DFT results

Q: What does scalar-relativistic CCSD(T) give for a pair of neutral Mg and Ca atoms in vacuum (head-on approach along the lowest potential curve found, at the stated c.m. energy) (remark: not checked against measurements; less sure, as one determinant describes the pair poorly)?
A: The distance of closest approach (at 1 eV) is 2.720 Å, the distance of closest approach (at 3 eV) is 2.262 Å and the distance of closest approach (at 10 eV) is 1.642 Å.

Q: What does harmonic transition-state theory on RPBE//rev-vdW-DF2 give for the reaction of adsorbed PtF2 with adsorbed H to give adsorbed PtF and HF on silicon-terminated PtSi(011) (lattice constants b < a < c) (remark: only an estimate, as no saddle converged; further bonds break past the saddle)?
A: The log10 of the backward rate constant in s⁻¹ (300 °C, per site at unit coverages) is -0.9.

Task: estimate the PBEsol result for Al (Fm-3m) (under a constant hydrostatic tension of 2 GPa, in shear on (111) along [11-2], other stresses relaxed, stress and strain counted from the hydrostatic state) (remark: not checked against measurements; in r2SCAN an instability sets in before the peak).
Answer: ideal shear strength (first peak of the true stress) 2.99 GPa and engineering shear strain at the peak stress 19.6 %

Task: estimate the LAK on r²SCAN geometries result for an O atom (bonded to 1 In, 1 Ga and 1 Zn; 3.73 Å from the defect) at interstitial H (charge -1; as H on metal; nearest metals Zn at 1.6 Å, Ga at 2.0 Å, Zn at 2.2 Å, Zn at 2.8 Å and Ga at 2.9 Å) in amorphous InGaZnO4 cooled from the melt at 3 K/ps (remark: such values missed their lab check; a learned potential made the glass; usually not the lowest form at this charge).
Answer: quadrupole coupling C_Q of ¹⁷O 4.18 MHz

Q: What does B2GP-PLYP-D3(BJ)//ωB97X-D3(BJ) give for gas-phase S⁺ formation via e⁻ + FeS → Fe + S⁺ + 2e⁻ (remark: not checked against measurements)?
A: The thermochemical threshold energy at 0 K is 13.11 eV.

Task: estimate the r²SCAN-D4//ωB97X-D3(BJ) result for the gas-phase electron-impact dissociative ionization TiCl(NH3) + e⁻ → NH3⁺ + TiCl + 2e⁻ (remark: not checked against measurements; a ground state's spin is unsure).
Answer: thermochemical threshold energy at 0 K 11.06 eV

Task: estimate the PBEsol ΔSCF on r²SCAN+rVV10 geometries result for a C atom (bonded to 2 F, and to 2 Ru of the surface) of intact adsorbed CF2 on clean RuAl(110) (adsorbate coverage of 1.00 per nm²) (remark: not checked against measurements; at best metastable, as a reacted form is lower).
Answer: core-level C 1s binding-energy shift (relative to C bonded to 2 F in gaseous CF2, after adding the adsorbate-free surface's work function) -6.40 eV

Q: What does rev-vdW-DF2 on r²SCAN+rVV10 geometries give for the reaction Si-O + NH3 → Si-NH2 + H-O of one molecule with one Si-O bond in amorphous carbon-doped silicon oxide (SiCOH) with a methyl/Si molar ratio of one third (represented by Si30C10O55H30) (for one representative 1.61 Å Si–O bond, attacked Si coordinated by 4 O, leaving O by 2 Si, Si–O–Si angle 132°) (remark: the same calculation in r2SCAN+rVV10 missed its lab check on reaction energies; the glass is a bond-switching model)?
A: The reaction energy (from the free gas and the empty glass, negative if favourable) is 0.83 eV.

Q: What does DD-RSH-CAM give for substitutional As on the Al site (AsAl) in monoclinic ordered Sc0.125Al0.875N (Cm) (ordered-alloy cell, site 2a, N coordination number 4, mean interatomic distance to these N atoms 1.91 Å) (remark: a charge may not be stable; a further charge may be stable)?
A: The lowest stable charge is -4 e.

Task: estimate the ωB97X-D3(BJ) result for gaseous Ir(acac)(chd)⁺ (doublet, cation of: (acetylacetonato)(1,3-cyclohexadiene)iridium).
Answer: zero-point energy 6.563 eV

Q: What does DD-r²SCAN give for Al on Si's site next to a vacancy of O in alpha-quartz SiO2 (P3221) (in its lowest form at each charge) (remark: not checked against measurements)?
A: The relaxation volume (charge +1, Fermi level at the valence band top) is 5.3 Å³, the relaxation volume (charge +1, Fermi level at the conduction band bottom) is 26.0 Å³, the slope of the formation energy with tensile biaxial strain in the (001) plane (charge +1, Fermi level at the valence band top) is -20 meV/%, the slope of the formation energy with tensile strain under uniaxial stress along [100] (charge +1, Fermi level at the valence band top, minimum over orientations) is -29 meV/% and the slope of the formation energy with tensile strain under uniaxial stress along [100] (charge +1, Fermi level at the valence band top, maximum over orientations) is 7 meV/%.

Q: What does RPBE//r²SCAN+rVV10 give for the etch step (*Ge)3GeCl + Cl2(g) → (*Ge)2GeCl2 + *GeCl (Cl2 breaking the Ge-Ge back bond) on Ge(111) with a full layer of Cl, one on each top Ge atom (A = 1.25 nm² per surface cell) (remark: not checked against measurements; an adsorbed atom ends beneath the surface)?
A: The reaction energy (from the separated reactants to the product, at the best site found) is 1.46 eV.

Q: What does r²SCAN+rVV10 give for a 90° (101) domain wall with head-to-tail polarization in ferroelectric Pca2_1 Hf0.5Zr0.5O2 (a twin that exchanges a and c, by the operation (c,b,a), cations ordered in planes that alternate along b) (remark: not checked against measurements)?
A: The wall energy is 369.6 mJ/m², the barrier for the whole wall to move one step (with oxygen staying in its cation tetrahedron) is 148.9 mJ/m², the field that removes the barrier for the whole wall to move at 0 K (with oxygen staying in its cation tetrahedron) is 13 MV/cm, the change in polarization across the wall (with oxygen staying in its cation tetrahedron) is 75.0 μC/cm² and the expansion across the wall is -2 pm.

Q: What does r²SCAN molecular dynamics give for a knocked-on molybdenum atom in MoS2 (2H polytype, bonded to 6 S, 150-atom cell at 0 K, at r2SCAN+rVV10's lattice, kicked about 3° off the line of one of its bonds, towards that neighbour, 3° from pointing at a bonded neighbour, 130° from the c axis, on a line that passes 0.1 Å from the S atom 2.4 Å ahead) (remark: not checked against measurements; from the kinematics of one head-on collision with a free atom)?
A: The minimum Xe ion energy to give the threshold recoil (for any lasting damage) is 16.8 eV and the minimum electron energy to give the threshold recoil (for any lasting damage) is 486 keV.

Q: What does ωB97M-V/SMD//B3LYP-D4 give for the intermediate in the aqueous oxidation of the Si-Si bond of Si(OH)-Si at a corner of a ten-atom cage cut from silicon and capped with H, as on a (111) face (a cluster model of silicon) by peracetic acid (3 further explicit waters, etchant at 1 mol/L, multistep oxidation; at this point: adduct)?
A: The Si-Si Wiberg bond order (bond to the leaving group) is 0.78, the intrinsic atomic orbital charge on the central Si is 0.72 e and the intrinsic atomic orbital charge on the leaving Si is 0.03 e.

Q: What does r²SCAN+rVV10 give for methoxo(methyl)bis(methylcyclopentadienyl)hafnium adsorbed on a full inhibitor layer of butanethiol (bound by BuSH → C4H9* + S* + ½ H2; 2.7 per nm²) on clean (110) facet of W (slab cell with a surface area of 1.48 nm²)?
A: The shortest distance from the molecule's Hf to an inhibitor's H is 3.21 Å, the height of the precursor's Hf above the undisturbed layer's top heavy atom is 2.1 Å and the net Bader charge of the adsorbed molecule is 0.00 e.

Task: estimate the PBE0-D3(BJ)/SMD//B3LYP-D4 result for the aqueous cleavage of the Si-N bond of Si(OPO(OH)2)(OH)2-NHSiH3 (a cluster model of nitride in phosphoric acid) by water (associative reaction in pure water with 3 more waters included explicitly) (remark: this method missed its lab check; in ωB97M-V/SMD it lies below a neighboring minimum, so is no barrier from that side).
Answer: Gibbs energy of the second transition state relative to the separated reactants (H transfer, 25 °C) -8.4 kJ/mol

Q: What does RPBE//rev-vdW-DF2 give for the Ru(CH2C(CH)CH2)(CO)3 adsorbate on the Ru(0001) slab (remark: the same calculation in rev-vdW-DF2 missed its lab check; a ligand is bound by another atom than usual)?
A: The formation energy (against Ru(s), CH4(g), H2O(g) and H2(g)) is 9.63 eV.

Task: estimate the r²SCAN with spin–orbit coupling result for D0c AlPt3 (r2SCAN lattice parameters and atomic positions) (remark: the lattice has imaginary phonons at 295 K in one or more functionals).
Answer: mean Fermi velocity 4.44 ×10⁵ m/s

Task: estimate the HSE06 on r²SCAN geometries result for an O atom (bonded to 1 Ga and 3 Zn; 3.35 Å from the defect) at an O vacancy holding one H (charge +1; as H on metal; the missing O was bonded to 4 Zn; nearest metals Zn at 1.7 Å, Zn at 2.1 Å, Zn at 2.7 Å, Zn at 2.7 Å and Ga at 3.2 Å) in amorphous Ga-Zn-O with Ga:Zn = 1:5 (remark: such values missed their lab check; a learned potential made the glass).
Answer: quadrupole coupling C_Q of ¹⁷O -2.39 MHz

Q: What does CCSD(T)//ωB97X-D3(BJ) give for the gas-phase ligand exchange CrO2Cl2 + BH3 → CrH(O)2Cl + BH2Cl (remark: not checked against measurements; its basis overbinds saddles with such heavy atoms, so the barrier is probably too low)?
A: The transition-state enthalpy at 298 K (relative to the separated reactants, singlet path, step 1 of 2) is -12.5 kJ/mol.

Q: What does r²SCAN+rVV10 give for SiH2Cl2 on clean Si(100)-p(2×2) with buckled dimers (coverage 0.85 per nm², reacted: split into SiH2Cl (on Si) and Cl (on Si), 1 Si-Cl bond opened) (remark: this method missed its lab check; other products may be lower)?
A: The reactive adsorption energy from the gas (negative if exothermic) is -2.38 eV.

Task: estimate the r²SCAN on r²SCAN+rVV10 geometries result for an F atom (bonded to H) of gaseous hydrogen fluoride (HF) (isolated gas-phase molecule).
Answer: Bader charge of F (ground state) -1.00 e and Bader charge of F (with the core hole, counting its charge) 0.00 e

Task: estimate the PBEsol ΔSCF on r²SCAN geometries result for an O atom (bonded to 1 Si at 1.62 Å and 2 Pt at 2.13 to 2.14 Å; 1.5 Å outside the electrode's outer plane) in a stack of Pt(111)/a-SiO2/Pt(111) (remark: atoms' shifts narrowly missed their lab check; one small model of the interface; the stack has a lower, rebuilt form; the oxide's binding energies are probably too high).
Answer: core-level O 1s binding energy (from the Fermi level, calibrated to one measured line) 530.47 eV